compound  symmetry  method  mean Bader charge (Na) [e]  mean Bader charge (Li) [e]  mean Bader charge (Ce) [e]  mean Bader charge (S) [e]
Ce3LiNa4S8  R-3m  r²SCAN  0.87  0.92  1.96  -1.28